First-principles data

compound  space group  theory  atomic volume [A^3/atom]
tetragonal NbTaC2  P4/mmm  r2SCAN meta-GGA  11.2
hexagonal NaLiS2  P63/mmc  PET-OMat-S (machine-learned potential)  19.5